Relaxed structures from a DFT study of the etch step (*N)(*O)2SiF + HCl(g) → (*O)2SiClF···*NH (HCl adding across the Si-N back bond) on amorphous Si2N2O with 1.7 NH2, 3.4 OH and 3.4 NH per nm²

They can include metastable forms, forms that only their symmetry keeps from distorting, and reference structures, such as a clean host or a free molecule. Many lattices were held, and may come from another functional. Learned potentials proposed many of the starting structures, and made any amorphous part.

A slab (1 Cl, 1 F, 23 H, 37 N, 18 O and 35 Si atoms), relaxed in r2SCAN+rVV10 with the first 43 atoms held:
115
Lattice="10.922 0 0 0.0679 10.7905 0 0 0 27.5" pbc="T T F"
H 0.708 9.594 6
H 10.115 7.177 6.79
N 0.896 10.101 6.853
H 7.609 5.787 6.981
H 4.85 7.588 7.139
H 3.106 3.447 7.18
H 0.412 4.178 7.151
H 6.426 8.573 7.28
H 3.903 5.499 7.486
H 7.761 3.693 7.649
O 9.733 1.228 7.785
H 4.053 0.94 7.923
N 7.094 8.241 7.956
Si 10.594 10.637 7.956
N 2.712 3.195 8.079
Si 4.576 6.609 8.206
Si 7.427 6.565 8.23
Si 10.137 7.73 8.165
N 9.49 9.339 8.226
N 7.232 0.273 8.261
Si 1.631 9.395 8.302
H 3.095 9.39 8.338
N 7.762 3.069 8.437
Si 1.142 3.917 8.402
H 6.286 0.528 8.525
Si 8.35 1.501 8.583
N 0.922 7.84 8.628
Si 3.59 1.934 8.909
Si 7.85 9.495 8.861
N 6.018 6.035 9.082
N 8.939 6.819 9.06
N 0.775 10.541 9.269
N 3.588 7.161 9.469
O 0.424 2.97 9.571
N 1.164 5.246 9.554
Si 1.85 6.815 9.665
O 4.874 2.335 9.835
O 2.588 1.441 10.069
Si 8.107 3.356 10.133
N 8.503 1.684 10.305
N 9.365 4.446 10.44
Si 9.002 6.091 10.548
Si 0.161 4.258 10.594
Si 1.459 0.437 10.606
N 7.659 9.646 10.606
Si 6.163 5.462 10.728
N 6.683 3.821 10.953
Si 7.775 0.52 11.237
Si 3.831 7.162 11.191
Si 5.588 2.543 11.282
O 10.342 6.6 11.286
N 2.102 7.252 11.349
O 2.455 10.033 11.265
N 7.521 6.303 11.383
O 4.778 5.856 11.49
N 0.437 1.038 11.888
N 6.263 1.073 11.924
Si 1.805 8.779 12.064
N 0.134 9.104 12.054
O 4.39 8.352 12.154
N 0.416 4.018 12.327
Si 7.957 9.205 12.324
O 4.668 3.28 12.395
Si 10.421 7.638 12.546
N 8.798 10.727 12.525
Si 10.463 10.603 12.668
Si 0.806 2.417 12.873
Si 7.997 6.406 13.032
N 8.822 7.91 12.958
N 2.445 2.229 13.337
Si 5.917 0.165 13.41
N 6.629 9.339 13.416
Si 3.631 3.405 13.581
Si 10.725 5.087 13.725
N 0.363 6.752 13.704
N 2.298 8.702 13.717
Si 3.98 8.961 13.672
N 4.301 10.697 13.729
N 8.977 5.17 13.772
O 3.139 4.833 14.087
O 10.902 2.138 14.277
N 6.839 6.453 14.253
O 10.712 10.458 14.291
Si 3.189 1.074 14.387
O 6.547 1.073 14.619
Si 6.448 8.094 14.724
O 6.867 3.702 14.838
Si 1.352 7.701 14.783
N 4.317 2.471 14.996
Si 7.691 5.118 15.039
N 4.779 8.24 14.969
Si 0.305 0.85 15.235
N 0.599 4.572 15.156
Si 6.07 2.419 15.352
N 1.998 0.655 15.513
Si 2.219 5.051 15.478
H 4.31 7.478 15.46
H 0.318 3.692 15.564
H 10.687 9.044 15.551
H 3.816 2.891 15.816
N 2.333 6.71 15.762
O 0.481 8.503 15.906
O 7.42 8.526 15.957
H 2.273 10.738 16.212
N 8.417 5.383 16.535
H 7.75 7.777 16.475
H 9.423 5.347 16.622
H 9.566 0.734 16.733
O 10.507 0.924 16.672
O 2.79 4.117 16.678
H 2.363 6.984 16.737
F 6.209 2.208 16.903
H 3.651 4.518 17.027
Cl 5.361 5.454 17.012
H 7.907 5.217 17.391

A slab (1 Cl, 1 F, 23 H, 37 N, 18 O and 35 Si atoms), relaxed in r2SCAN+rVV10 with the first 43 atoms held:
115
Lattice="10.922 0 0 0.0679 10.7905 0 0 0 27.5" pbc="T T F"
H 0.708 9.594 6
H 10.115 7.177 6.79
N 0.896 10.101 6.853
H 7.609 5.787 6.981
H 4.85 7.588 7.139
H 3.106 3.447 7.18
H 0.412 4.178 7.151
H 6.426 8.573 7.28
H 3.903 5.499 7.486
H 7.761 3.693 7.649
O 9.733 1.228 7.785
H 4.053 0.94 7.923
N 7.094 8.241 7.956
Si 10.594 10.637 7.956
N 2.712 3.195 8.079
Si 4.576 6.609 8.206
Si 7.427 6.565 8.23
Si 10.137 7.73 8.165
N 9.49 9.339 8.226
N 7.232 0.273 8.261
Si 1.631 9.395 8.302
H 3.095 9.39 8.338
N 7.762 3.069 8.437
Si 1.142 3.917 8.402
H 6.286 0.528 8.525
Si 8.35 1.501 8.583
N 0.922 7.84 8.628
Si 3.59 1.934 8.909
Si 7.85 9.495 8.861
N 6.018 6.035 9.082
N 8.939 6.819 9.06
N 0.775 10.541 9.269
N 3.588 7.161 9.469
O 0.424 2.97 9.571
N 1.164 5.246 9.554
Si 1.85 6.815 9.665
O 4.874 2.335 9.835
O 2.588 1.441 10.069
Si 8.107 3.356 10.133
N 8.503 1.684 10.305
N 9.365 4.446 10.44
Si 9.002 6.091 10.548
Si 0.161 4.258 10.594
Si 1.458 0.44 10.607
N 7.651 9.656 10.613
Si 6.161 5.464 10.728
N 6.686 3.827 10.955
Si 3.835 7.178 11.19
Si 7.765 0.534 11.251
Si 5.57 2.562 11.288
O 10.339 6.602 11.291
N 2.104 7.256 11.348
O 2.451 10.036 11.27
N 7.522 6.307 11.383
O 4.793 5.887 11.497
N 0.427 1.04 11.88
N 6.265 1.104 11.961
O 4.391 8.374 12.146
Si 1.805 8.781 12.066
N 0.133 9.105 12.063
O 4.604 3.355 12.308
N 0.416 4.018 12.324
Si 7.955 9.214 12.33
Si 10.419 7.64 12.548
N 8.798 10.731 12.533
Si 10.464 10.609 12.671
Si 0.821 2.413 12.866
Si 7.99 6.414 13.027
N 8.82 7.912 12.967
N 2.442 2.228 13.321
N 6.636 9.346 13.436
Si 5.925 0.187 13.455
Si 3.66 3.379 13.589
Si 10.738 5.077 13.705
N 0.361 6.744 13.702
N 2.306 8.688 13.718
Si 3.986 8.981 13.667
N 8.979 5.159 13.757
N 4.31 10.696 13.755
O 3.156 4.83 14.08
O 10.898 2.141 14.268
N 6.848 6.446 14.271
O 10.729 10.46 14.296
Si 3.235 1.129 14.413
O 6.599 1.063 14.676
Si 6.449 8.098 14.725
Si 1.364 7.687 14.774
N 4.338 2.448 14.896
O 6.779 3.755 14.94
Si 7.721 5.09 15.001
N 4.779 8.228 14.958
Si 0.326 0.861 15.23
N 0.599 4.568 15.153
Si 5.984 2.404 15.346
Si 2.229 5.034 15.437
H 4.266 7.499 15.449
N 2.012 0.689 15.523
H 0.336 3.663 15.516
H 10.75 9.08 15.525
N 2.339 6.688 15.775
O 0.486 8.479 15.9
O 7.383 8.489 16.004
H 2.223 0.007 16.245
H 3.317 3.361 16.396
H 7.814 7.731 16.424
N 8.369 5.373 16.541
H 9.375 5.425 16.632
H 9.565 0.734 16.692
O 10.507 0.932 16.662
O 2.856 4.173 16.69
H 2.23 6.936 16.754
F 6.117 2.258 16.919
H 7.928 5 17.369
H 4.202 5.062 17.35
Cl 5.229 5.824 17.667

A slab (1 Cl, 1 F, 23 H, 37 N, 18 O and 35 Si atoms), relaxed in r2SCAN+rVV10 with the first 43 atoms held:
115
Lattice="10.922 0 0 0.0679 10.7905 0 0 0 27.5" pbc="T T F"
H 0.708 9.594 6
H 10.115 7.177 6.79
N 0.896 10.101 6.853
H 7.609 5.787 6.981
H 4.85 7.588 7.139
H 3.106 3.447 7.18
H 0.412 4.178 7.151
H 6.426 8.573 7.28
H 3.903 5.499 7.486
H 7.761 3.693 7.649
O 9.733 1.228 7.785
H 4.053 0.94 7.923
N 7.094 8.241 7.956
Si 10.594 10.637 7.956
N 2.712 3.195 8.079
Si 4.576 6.609 8.206
Si 7.427 6.565 8.23
Si 10.137 7.73 8.165
N 9.49 9.339 8.226
N 7.232 0.273 8.261
Si 1.631 9.395 8.302
H 3.095 9.39 8.338
N 7.762 3.069 8.437
Si 1.142 3.917 8.402
H 6.286 0.528 8.525
Si 8.35 1.501 8.583
N 0.922 7.84 8.628
Si 3.59 1.934 8.909
Si 7.85 9.495 8.861
N 6.018 6.035 9.082
N 8.939 6.819 9.06
N 0.775 10.541 9.269
N 3.588 7.161 9.469
O 0.424 2.97 9.571
N 1.164 5.246 9.554
Si 1.85 6.815 9.665
O 4.874 2.335 9.835
O 2.588 1.441 10.069
Si 8.107 3.356 10.133
N 8.503 1.684 10.305
N 9.365 4.446 10.44
Si 9.002 6.091 10.548
Si 0.161 4.258 10.594
Si 1.457 0.44 10.607
N 7.654 9.656 10.611
Si 6.164 5.467 10.731
N 6.687 3.827 10.954
Si 3.833 7.174 11.188
Si 7.769 0.534 11.253
Si 5.57 2.563 11.286
O 10.34 6.607 11.286
N 2.103 7.256 11.347
O 2.453 10.036 11.269
N 7.524 6.307 11.395
O 4.794 5.886 11.499
N 0.428 1.04 11.881
N 6.267 1.105 11.963
O 4.391 8.37 12.143
Si 1.806 8.782 12.066
N 0.136 9.109 12.071
O 4.602 3.354 12.304
N 0.423 4.021 12.318
Si 7.96 9.208 12.324
Si 10.427 7.639 12.548
N 8.797 10.728 12.536
Si 10.465 10.612 12.681
Si 0.821 2.417 12.863
Si 8.007 6.415 13.04
N 8.829 7.915 12.969
N 2.443 2.226 13.317
Si 5.921 0.172 13.441
N 6.631 9.332 13.417
Si 3.663 3.373 13.588
Si 10.747 5.07 13.708
N 0.369 6.74 13.698
N 2.307 8.684 13.717
Si 3.984 8.974 13.661
N 4.308 10.687 13.746
N 8.991 5.154 13.755
O 3.173 4.826 14.086
O 10.888 2.148 14.253
N 6.892 6.455 14.312
O 10.72 10.471 14.31
Si 3.233 1.121 14.403
O 6.594 1.019 14.691
Si 6.446 8.09 14.722
Si 1.369 7.679 14.774
N 4.343 2.431 14.887
O 6.77 3.729 14.85
Si 7.738 5.046 14.999
N 4.776 8.22 14.955
N 0.628 4.553 15.134
Si 0.328 0.885 15.226
Si 5.992 2.393 15.315
Si 2.242 5.029 15.44
H 4.258 7.49 15.443
N 2.012 0.679 15.511
H 10.763 9.082 15.532
H 0.259 3.769 15.649
N 2.353 6.686 15.773
O 0.501 8.478 15.902
O 7.373 8.46 16.018
H 2.279 10.759 16.209
H 3.304 3.354 16.428
H 7.19 9.31 16.43
N 8.387 5.035 16.552
H 9.573 1.031 16.693
O 10.533 0.989 16.67
O 2.864 4.181 16.705
H 9.024 5.777 16.81
H 2.237 6.933 16.752
F 6.164 2.276 16.89
H 7.78 4.797 17.325
H 4.191 5.075 17.378
Cl 5.215 5.843 17.691

A slab (1 Cl, 1 F, 23 H, 37 N, 18 O and 35 Si atoms), relaxed in r2SCAN+rVV10 with the first 43 atoms held:
115
Lattice="10.922 0 0 0.0679 10.7905 0 0 0 27.5" pbc="T T F"
H 0.708 9.594 6
H 10.115 7.177 6.79
N 0.896 10.101 6.853
H 7.609 5.787 6.981
H 4.85 7.588 7.139
H 3.106 3.447 7.18
H 0.412 4.178 7.151
H 6.426 8.573 7.28
H 3.903 5.499 7.486
H 7.761 3.693 7.649
O 9.733 1.228 7.785
H 4.053 0.94 7.923
N 7.094 8.241 7.956
Si 10.594 10.637 7.956
N 2.712 3.195 8.079
Si 4.576 6.609 8.206
Si 7.427 6.565 8.23
Si 10.137 7.73 8.165
N 9.49 9.339 8.226
N 7.232 0.273 8.261
Si 1.631 9.395 8.302
H 3.095 9.39 8.338
N 7.762 3.069 8.437
Si 1.142 3.917 8.402
H 6.286 0.528 8.525
Si 8.35 1.501 8.583
N 0.922 7.84 8.628
Si 3.59 1.934 8.909
Si 7.85 9.495 8.861
N 6.018 6.035 9.082
N 8.939 6.819 9.06
N 0.775 10.541 9.269
N 3.588 7.161 9.469
O 0.424 2.97 9.571
N 1.164 5.246 9.554
Si 1.85 6.815 9.665
O 4.874 2.335 9.835
O 2.588 1.441 10.069
Si 8.107 3.356 10.133
N 8.503 1.684 10.305
N 9.365 4.446 10.44
Si 9.002 6.091 10.548
Si 0.161 4.258 10.594
Si 1.457 0.44 10.608
N 7.652 9.655 10.613
Si 6.16 5.464 10.727
N 6.686 3.827 10.955
Si 3.834 7.179 11.189
Si 7.766 0.533 11.251
Si 5.568 2.563 11.289
O 10.337 6.604 11.291
N 2.104 7.257 11.348
O 2.449 10.036 11.272
N 7.521 6.306 11.383
O 4.793 5.888 11.497
N 0.429 1.042 11.883
N 6.264 1.103 11.959
O 4.393 8.377 12.142
Si 1.803 8.78 12.068
N 0.131 9.106 12.067
O 4.608 3.36 12.313
N 0.418 4.018 12.324
Si 7.957 9.212 12.329
N 8.798 10.73 12.534
Si 10.418 7.64 12.551
Si 10.465 10.612 12.675
Si 0.826 2.415 12.869
Si 7.989 6.408 13.026
N 8.817 7.908 12.97
N 2.448 2.228 13.322
Si 5.929 0.184 13.45
N 6.638 9.344 13.433
Si 3.662 3.383 13.597
Si 10.745 5.077 13.709
N 0.363 6.744 13.7
N 2.308 8.685 13.718
Si 3.986 8.981 13.663
N 8.981 5.156 13.758
N 4.316 10.694 13.759
O 3.162 4.826 14.103
O 10.904 2.144 14.27
N 6.845 6.438 14.271
O 10.727 10.465 14.3
Si 3.241 1.129 14.413
O 6.62 1.063 14.666
Si 6.447 8.094 14.718
Si 1.371 7.678 14.776
N 4.353 2.441 14.888
O 6.794 3.761 15.015
Si 7.741 5.101 15.012
N 4.776 8.219 14.952
Si 0.333 0.866 15.232
N 0.597 4.578 15.157
Si 5.991 2.393 15.335
H 4.245 7.484 15.417
N 2.019 0.682 15.518
H 0.327 3.684 15.54
Si 2.236 5.019 15.471
H 10.765 9.087 15.511
N 2.346 6.686 15.781
O 0.488 8.477 15.895
O 7.367 8.48 16.008
H 2.296 10.781 16.233
H 7.831 7.725 16.403
H 3.333 3.387 16.477
N 8.377 5.438 16.544
H 9.381 5.525 16.631
H 9.578 0.721 16.696
O 10.516 0.933 16.666
O 2.796 4.155 16.723
H 2.216 6.93 16.759
F 6.104 2.189 16.921
H 7.946 5.105 17.397
H 6.034 3.448 18.36
Cl 6.176 4.498 19.09

A slab (1 Cl, 1 F, 23 H, 37 N, 18 O and 35 Si atoms), relaxed in r2SCAN+rVV10 with the first 43 atoms held:
115
Lattice="10.922 0 0 0.0679 10.7905 0 0 0 27.5" pbc="T T F"
H 0.708 9.594 6
H 10.115 7.177 6.79
N 0.896 10.101 6.853
H 7.609 5.787 6.981
H 4.85 7.588 7.139
H 3.106 3.447 7.18
H 0.412 4.178 7.151
H 6.426 8.573 7.28
H 3.903 5.499 7.486
H 7.761 3.693 7.649
O 9.733 1.228 7.785
H 4.053 0.94 7.923
N 7.094 8.241 7.956
Si 10.594 10.637 7.956
N 2.712 3.195 8.079
Si 4.576 6.609 8.206
Si 7.427 6.565 8.23
Si 10.137 7.73 8.165
N 9.49 9.339 8.226
N 7.232 0.273 8.261
Si 1.631 9.395 8.302
H 3.095 9.39 8.338
N 7.762 3.069 8.437
Si 1.142 3.917 8.402
H 6.286 0.528 8.525
Si 8.35 1.501 8.583
N 0.922 7.84 8.628
Si 3.59 1.934 8.909
Si 7.85 9.495 8.861
N 6.018 6.035 9.082
N 8.939 6.819 9.06
N 0.775 10.541 9.269
N 3.588 7.161 9.469
O 0.424 2.97 9.571
N 1.164 5.246 9.554
Si 1.85 6.815 9.665
O 4.874 2.335 9.835
O 2.588 1.441 10.069
Si 8.107 3.356 10.133
N 8.503 1.684 10.305
N 9.365 4.446 10.44
Si 9.002 6.091 10.548
Si 0.161 4.258 10.594
Si 1.458 0.44 10.607
N 7.652 9.656 10.613
Si 6.161 5.465 10.728
N 6.686 3.827 10.955
Si 3.835 7.178 11.19
Si 7.766 0.534 11.252
Si 5.57 2.562 11.288
O 10.338 6.602 11.291
N 2.104 7.256 11.348
O 2.451 10.036 11.271
N 7.522 6.307 11.383
O 4.793 5.887 11.497
N 0.427 1.04 11.881
N 6.265 1.104 11.961
O 4.391 8.374 12.147
Si 1.805 8.781 12.067
N 0.133 9.105 12.065
O 4.606 3.356 12.309
N 0.416 4.017 12.324
Si 7.955 9.214 12.33
Si 10.419 7.64 12.549
N 8.798 10.731 12.535
Si 10.464 10.609 12.672
Si 0.822 2.413 12.867
Si 7.99 6.413 13.027
N 8.82 7.912 12.968
N 2.443 2.228 13.321
N 6.636 9.345 13.435
Si 5.926 0.187 13.455
Si 3.661 3.379 13.59
Si 10.739 5.077 13.705
N 0.362 6.743 13.701
N 2.307 8.687 13.719
Si 3.987 8.98 13.667
N 8.981 5.16 13.758
N 4.31 10.696 13.757
O 3.156 4.829 14.081
O 10.9 2.141 14.268
N 6.849 6.445 14.272
O 10.728 10.46 14.297
Si 3.237 1.129 14.413
O 6.601 1.063 14.676
Si 6.45 8.097 14.726
Si 1.365 7.687 14.775
N 4.339 2.448 14.896
O 6.783 3.754 14.945
Si 7.723 5.09 15.002
N 4.779 8.228 14.959
Si 0.327 0.862 15.231
N 0.599 4.568 15.155
Si 5.986 2.403 15.347
Si 2.229 5.034 15.439
N 2.014 0.69 15.523
H 0.335 3.664 15.519
H 4.265 7.5 15.451
H 10.754 9.085 15.519
N 2.337 6.688 15.777
O 0.484 8.479 15.898
O 7.385 8.487 16.004
H 2.226 0.003 16.241
H 3.314 3.362 16.403
H 7.822 7.728 16.418
N 8.371 5.381 16.54
H 9.378 5.427 16.63
H 9.566 0.736 16.691
O 10.508 0.933 16.663
O 2.858 4.177 16.693
H 2.224 6.935 16.755
F 6.118 2.253 16.92
H 4.211 5.067 17.349
H 7.929 5.013 17.371
Cl 5.235 5.832 17.667

A slab (1 Cl, 1 F, 23 H, 37 N, 18 O and 35 Si atoms), relaxed in r2SCAN+rVV10 with the first 43 atoms held:
115
Lattice="10.922 0 0 0.0679 10.7905 0 0 0 27.5" pbc="T T F"
H 0.708 9.594 6
H 10.115 7.177 6.79
N 0.896 10.101 6.853
H 7.609 5.787 6.981
H 4.85 7.588 7.139
H 3.106 3.447 7.18
H 0.412 4.178 7.151
H 6.426 8.573 7.28
H 3.903 5.499 7.486
H 7.761 3.693 7.649
O 9.733 1.228 7.785
H 4.053 0.94 7.923
N 7.094 8.241 7.956
Si 10.594 10.637 7.956
N 2.712 3.195 8.079
Si 4.576 6.609 8.206
Si 7.427 6.565 8.23
Si 10.137 7.73 8.165
N 9.49 9.339 8.226
N 7.232 0.273 8.261
Si 1.631 9.395 8.302
H 3.095 9.39 8.338
N 7.762 3.069 8.437
Si 1.142 3.917 8.402
H 6.286 0.528 8.525
Si 8.35 1.501 8.583
N 0.922 7.84 8.628
Si 3.59 1.934 8.909
Si 7.85 9.495 8.861
N 6.018 6.035 9.082
N 8.939 6.819 9.06
N 0.775 10.541 9.269
N 3.588 7.161 9.469
O 0.424 2.97 9.571
N 1.164 5.246 9.554
Si 1.85 6.815 9.665
O 4.874 2.335 9.835
O 2.588 1.441 10.069
Si 8.107 3.356 10.133
N 8.503 1.684 10.305
N 9.365 4.446 10.44
Si 9.002 6.091 10.548
Si 0.161 4.258 10.594
Si 1.461 0.434 10.607
N 7.659 9.654 10.605
Si 6.164 5.462 10.729
N 6.686 3.825 10.951
Si 7.776 0.53 11.25
Si 3.83 7.157 11.187
Si 5.579 2.556 11.287
O 10.338 6.606 11.288
N 2.1 7.244 11.348
O 2.455 10.021 11.256
N 7.521 6.305 11.392
O 4.783 5.86 11.492
N 0.45 1.037 11.892
N 6.271 1.096 11.949
O 4.393 8.347 12.14
Si 1.803 8.772 12.058
N 0.136 9.105 12.072
N 0.418 4.024 12.324
Si 7.961 9.207 12.312
O 4.642 3.314 12.359
N 8.804 10.724 12.529
Si 10.423 7.637 12.551
Si 10.472 10.612 12.685
Si 0.834 2.424 12.868
Si 8.001 6.415 13.04
N 8.825 7.915 12.966
N 2.46 2.244 13.348
Si 5.897 0.167 13.413
N 6.615 9.332 13.38
Si 3.7 3.37 13.632
Si 3.978 8.968 13.646
Si 10.719 5.068 13.727
N 0.356 6.735 13.707
N 2.306 8.67 13.709
N 4.28 10.684 13.693
N 8.96 5.153 13.781
O 10.898 2.153 14.249
O 3.223 4.806 14.181
N 6.862 6.491 14.288
O 10.72 10.471 14.311
Si 3.212 1.081 14.398
O 6.546 0.943 14.686
Si 6.446 8.127 14.696
O 6.65 3.796 14.841
Si 1.366 7.677 14.771
N 4.391 2.384 14.951
Si 7.647 5.088 15.013
N 4.776 8.252 14.959
N 0.618 4.553 15.148
Si 0.304 0.893 15.237
H 4.253 7.52 15.438
N 1.996 0.655 15.51
Si 6.398 2.327 15.533
Si 2.222 5.03 15.488
H 10.764 9.084 15.537
H 0.288 3.723 15.618
H 3.951 2.747 15.805
N 2.352 6.697 15.792
O 0.507 8.484 15.901
O 7.4 8.504 15.97
F 7.958 2.207 16.149
H 7.385 9.426 16.248
H 2.262 10.736 16.209
O 10.468 1.033 16.648
H 9.539 1.317 16.594
N 8.047 5.274 16.632
O 2.7 4.11 16.752
H 2.127 6.934 16.755
H 8.525 6.102 16.956
H 8.169 4.478 17.239
H 3.483 4.354 17.257
Cl 5.639 2.315 17.502

A slab (1 Cl, 1 F, 23 H, 37 N, 18 O and 35 Si atoms), relaxed in r2SCAN+rVV10 with the first 43 atoms held:
115
Lattice="10.922 0 0 0.0679 10.7905 0 0 0 27.5" pbc="T T F"
H 0.708 9.594 6
H 10.115 7.177 6.79
N 0.896 10.101 6.853
H 7.609 5.787 6.981
H 4.85 7.588 7.139
H 3.106 3.447 7.18
H 0.412 4.178 7.151
H 6.426 8.573 7.28
H 3.903 5.499 7.486
H 7.761 3.693 7.649
O 9.733 1.228 7.785
H 4.053 0.94 7.923
N 7.094 8.241 7.956
Si 10.594 10.637 7.956
N 2.712 3.195 8.079
Si 4.576 6.609 8.206
Si 7.427 6.565 8.23
Si 10.137 7.73 8.165
N 9.49 9.339 8.226
N 7.232 0.273 8.261
Si 1.631 9.395 8.302
H 3.095 9.39 8.338
N 7.762 3.069 8.437
Si 1.142 3.917 8.402
H 6.286 0.528 8.525
Si 8.35 1.501 8.583
N 0.922 7.84 8.628
Si 3.59 1.934 8.909
Si 7.85 9.495 8.861
N 6.018 6.035 9.082
N 8.939 6.819 9.06
N 0.775 10.541 9.269
N 3.588 7.161 9.469
O 0.424 2.97 9.571
N 1.164 5.246 9.554
Si 1.85 6.815 9.665
O 4.874 2.335 9.835
O 2.588 1.441 10.069
Si 8.107 3.356 10.133
N 8.503 1.684 10.305
N 9.365 4.446 10.44
Si 9.002 6.091 10.548
Si 0.161 4.258 10.594
Si 1.463 0.433 10.607
N 7.66 9.654 10.604
Si 6.163 5.462 10.728
N 6.686 3.825 10.951
Si 7.776 0.529 11.248
Si 3.829 7.158 11.188
Si 5.58 2.555 11.287
O 10.339 6.606 11.288
N 2.099 7.243 11.349
O 2.455 10.02 11.256
N 7.52 6.306 11.39
O 4.783 5.862 11.492
N 0.455 1.038 11.895
N 6.267 1.092 11.943
O 4.385 8.349 12.145
Si 1.804 8.772 12.061
N 0.136 9.107 12.071
N 0.42 4.022 12.326
Si 7.96 9.206 12.311
O 4.644 3.315 12.36
Si 10.42 7.64 12.549
N 8.805 10.723 12.528
Si 10.472 10.613 12.685
Si 0.848 2.424 12.87
Si 7.996 6.415 13.038
N 8.823 7.914 12.964
Si 5.899 0.163 13.409
N 2.47 2.242 13.364
N 6.611 9.326 13.374
Si 3.718 3.363 13.645
Si 10.71 5.076 13.72
N 0.35 6.74 13.707
N 2.3 8.673 13.714
Si 3.974 8.968 13.653
N 4.284 10.683 13.707
N 8.953 5.153 13.774
O 3.233 4.795 14.197
O 10.913 2.15 14.255
N 6.86 6.49 14.288
O 10.722 10.471 14.312
Si 3.226 1.086 14.421
O 6.577 0.937 14.665
Si 6.443 8.125 14.694
Si 1.357 7.678 14.775
O 6.656 3.793 14.867
N 4.411 2.38 14.961
Si 7.648 5.09 15.018
N 4.772 8.245 14.962
N 0.594 4.56 15.149
Si 0.313 0.885 15.239
H 4.26 7.496 15.425
N 2.004 0.656 15.529
Si 6.439 2.304 15.534
H 0.304 3.661 15.506
Si 2.21 5.019 15.478
H 10.752 9.079 15.546
H 4.009 2.781 15.82
N 2.336 6.684 15.78
O 0.504 8.487 15.909
O 7.398 8.509 15.966
F 8.02 2.209 16.104
H 2.265 10.717 16.209
H 7.361 9.427 16.254
H 9.553 1.329 16.592
N 8.073 5.289 16.627
O 10.483 1.045 16.653
O 2.797 4.113 16.709
H 2.192 6.934 16.754
H 8.532 6.126 16.953
H 8.139 4.513 17.265
H 2.193 3.749 17.361
Cl 5.713 2.151 17.493

A slab (1 Cl, 1 F, 23 H, 37 N, 18 O and 35 Si atoms), relaxed in r2SCAN+rVV10 with the first 43 atoms held:
115
Lattice="10.922 0 0 0.0679 10.7905 0 0 0 27.5" pbc="T T F"
H 0.708 9.594 6
H 10.115 7.177 6.79
N 0.896 10.101 6.853
H 7.609 5.787 6.981
H 4.85 7.588 7.139
H 3.106 3.447 7.18
H 0.412 4.178 7.151
H 6.426 8.573 7.28
H 3.903 5.499 7.486
H 7.761 3.693 7.649
O 9.733 1.228 7.785
H 4.053 0.94 7.923
N 7.094 8.241 7.956
Si 10.594 10.637 7.956
N 2.712 3.195 8.079
Si 4.576 6.609 8.206
Si 7.427 6.565 8.23
Si 10.137 7.73 8.165
N 9.49 9.339 8.226
N 7.232 0.273 8.261
Si 1.631 9.395 8.302
H 3.095 9.39 8.338
N 7.762 3.069 8.437
Si 1.142 3.917 8.402
H 6.286 0.528 8.525
Si 8.35 1.501 8.583
N 0.922 7.84 8.628
Si 3.59 1.934 8.909
Si 7.85 9.495 8.861
N 6.018 6.035 9.082
N 8.939 6.819 9.06
N 0.775 10.541 9.269
N 3.588 7.161 9.469
O 0.424 2.97 9.571
N 1.164 5.246 9.554
Si 1.85 6.815 9.665
O 4.874 2.335 9.835
O 2.588 1.441 10.069
Si 8.107 3.356 10.133
N 8.503 1.684 10.305
N 9.365 4.446 10.44
Si 9.002 6.091 10.548
Si 0.161 4.258 10.594
Si 1.461 0.435 10.606
N 7.658 9.652 10.609
Si 6.161 5.46 10.727
N 6.685 3.823 10.953
Si 7.773 0.529 11.247
Si 3.831 7.161 11.187
Si 5.578 2.552 11.291
O 10.338 6.604 11.289
N 2.101 7.246 11.348
O 2.454 10.023 11.257
N 7.519 6.305 11.383
O 4.782 5.861 11.491
N 0.449 1.039 11.889
N 6.266 1.088 11.943
O 4.395 8.353 12.139
Si 1.803 8.774 12.058
N 0.135 9.106 12.069
N 0.422 4.022 12.325
Si 7.959 9.214 12.326
O 4.654 3.311 12.378
Si 10.42 7.64 12.548
N 8.805 10.73 12.529
Si 10.471 10.614 12.683
Si 0.84 2.42 12.869
Si 7.989 6.42 13.027
N 8.822 7.914 12.965
Si 5.903 0.178 13.428
N 2.464 2.24 13.35
N 6.626 9.342 13.411
Si 3.701 3.367 13.645
Si 3.981 8.971 13.648
Si 10.726 5.071 13.713
N 0.356 6.738 13.702
N 2.305 8.675 13.709
N 4.286 10.686 13.707
N 8.964 5.159 13.767
O 3.209 4.801 14.192
O 10.904 2.155 14.254
N 6.847 6.477 14.266
O 10.728 10.473 14.305
Si 3.215 1.081 14.411
O 6.548 1.009 14.659
Si 6.445 8.121 14.711
Si 1.361 7.684 14.768
O 6.619 3.852 14.935
N 4.38 2.389 14.974
Si 7.676 5.099 14.997
N 4.771 8.239 14.952
Si 0.304 0.89 15.242
N 0.592 4.568 15.159
H 4.245 7.509 15.427
N 1.995 0.661 15.521
Si 2.206 5.033 15.495
H 10.755 9.093 15.531
Si 6.402 2.343 15.567
H 0.301 3.688 15.562
H 3.929 2.748 15.823
N 2.339 6.699 15.793
O 0.484 8.475 15.894
O 7.355 8.526 16.001
F 7.952 2.214 16.17
H 2.266 10.768 16.243
H 7.733 7.777 16.479
H 9.527 1.24 16.614
N 8.248 5.368 16.575
O 10.472 1.019 16.653
H 9.231 5.595 16.672
O 2.662 4.112 16.766
H 2.126 6.945 16.757
H 3.457 4.325 17.264
H 7.969 4.725 17.304
Cl 5.63 2.358 17.533
